Calculated properties

Calculations on a free-standing 2D crystal of ordered HfS0.2Se1.8 (space group Cm, No. 8) (1 layer thick) with rev-vdW-DF2 yield an ionization energy of 5.75 eV.

Calculations on a CaSnS2(100) slab (space group P4/nmm, No. 129) (film 8.1 angstroms in thickness) with r²SCAN yield an ionization energy of 4.82 eV.

Calculations on the (001) surface of Ba2In2O5 (space group C2/m) (17.8 Å film) with r2SCAN+D3(BJ)-ATM yield an ionization energy of 4.93 eV.

Calculations on a (100) film of CsRbCaCl4 (about 8 Å thick, with Ba for the outermost Ca) with PBEsol yield an ionization energy of 6.17 eV.

With HSE06, we obtain for the (100) surface of In2SeS (space group Pmn21) (10.1 Å film) an ionization energy of 6.00 eV.

With HSE12, we obtain for a free-standing 2D crystal of Pb2Bi2S5 (space group P-3m1, No. 164) (1 layer thick) an ionization energy of 6.64 eV.

With r2SCAN+D3(BJ), we obtain for a BeCd2SeTe2(010) slab (space group Imm2, No. 44) (film 8.5 angstroms in thickness) an ionization energy of 5.25 eV.

Calculations on a Ca2O2Cl3(010) slab (space group C2/m, No. 12) (film 8.0 angstroms in thickness) with HSE06 yield an ionization energy of 6.55 eV.

With PBEsol, we obtain for a perovskite SrHfS3(100) slab (film 3.5 angstroms in thickness) an ionization energy of 5.16 eV.

Calculations on a free-standing 2D crystal of BiTe2 (space group C2/m, No. 12) (1 layer thick) with r2SCAN+D3(BJ) yield an ionization energy of 5.09 eV.

With HISS, we obtain for an AgCuGeSe3(010) slab (space group Cc, No. 9) (film 12.1 angstroms in thickness) an ionization energy of 5.88 eV.

With PBEsol, we obtain for the (100) surface of Li5CuO4 (space group C2/m) (4.5 Å film) an ionization energy of 5.42 eV.

With LDA, we obtain for a sheet of In5Ga3Te4Se4 (space group Cm) (1 layer) (remark: doubtful) an ionization energy of 5.28 eV.

With r²SCAN, we obtain for an YLuS3(110) slab (space group Cmcm, No. 63) (film 10.7 angstroms in thickness) an ionization energy of 5.51 eV.

With PBEsol, we obtain for a Tl2PtCl5Br(100) slab (space group I4mm, No. 107) (film 13.8 angstroms in thickness) an ionization energy of 6.75 eV.

With r2SCAN+rVV10, we obtain for the (010) surface of AlNbO4 (space group C2/c) (10.1 Å film) an ionization energy of 7.27 eV.

Calculations on an AgCd2GaO4(100) slab (space group I-42m, No. 121) (film 12.8 angstroms in thickness) with MS-B86bl yield an ionization energy of 6.36 eV.

With PBEsol, we obtain for an InGa2B2P5(11-20) slab (space group R3m, No. 160) (film 5.4 angstroms in thickness) (remark: doubtful: the cells may differ in a second way, such as a distortion that only some of them made, so their differences needn't come from the stated change) an ionization energy of 4.58 eV.

Calculations on a Sn2Ge3SeTe4(11-20) slab (space group R3m, No. 160) (film 4.3 angstroms in thickness) with rev-vdW-DF2 yield an ionization energy of 4.94 eV.

With r²SCAN, we obtain for the (010) surface of Pb6Se5Te (space group C2/m) (13.1 Å film) an ionization energy of 4.80 eV.

With HSE03, we obtain for a Pb3SnS4(010) slab (space group C2/m, No. 12) (film 8.3 angstroms in thickness) an ionization energy of 4.75 eV.

With HSE06, we obtain for a thin (110)-oriented layer of Fe5O8 (about 10 Å thick, with sulfur in place of the outermost oxygen) (remark: doubtful: the run may have ended in a false, metastable or unconverged electronic or spin state) an ionization energy of 6.09 eV.

With TM, we obtain for the (001) surface of BaAu2SiSe4 (space group I222) (8.2 Å film) an ionization energy of 5.42 eV.

With HSE06, we obtain for an AcTlSe2(11-20) slab (space group R-3m, No. 166) (film 13.5 angstroms in thickness) an ionization energy of 4.54 eV.

Calculations on a free-standing 2D crystal of 6H-PbI2 (space group P3m1, No. 156) (1 layer thick) with r2SCAN+D3(BJ) yield an ionization energy of 6.64 eV.

With BLYP+D3, we obtain for an InAl4As3Sb2(010) slab (space group Cm, No. 8) (film 8.4 angstroms in thickness) an ionization energy of 4.76 eV.

With TASK, we obtain for an IrAsTe(010) slab (space group Pca21, No. 29) (film 12.3 angstroms in thickness) an ionization energy of 4.93 eV.

With PBEsol+D3(BJ), we obtain for a Hg2InSe(110) slab (space group C2/m, No. 12) (film 7.8 angstroms in thickness) an ionization energy of 4.68 eV.

Calculations on the (100) surface of CdZn4SSe4 (space group I-4m2) (8.0 Å film) with HSE06 yield an ionization energy of 6.23 eV.

With vdW-DF-cx, we obtain for a free-standing 2D crystal of ordered AuBr0.5I0.5 (remark: doubtful) an ionization energy of 4.68 eV.

Calculations on the (001) surface of BiGaO3 (space group Pnma) (10.8 Å film) with r2SCAN+D3(BJ) (remark: doubtful: the cells may differ in a second way, such as a distortion that only some of them made, so their differences needn't come from the stated change) yield an ionization energy of 4.99 eV.

With HSE06, we obtain for a SrMgGe(001) slab (space group Pnma, No. 62) (film 12.7 angstroms in thickness) an ionization energy of 2.38 eV.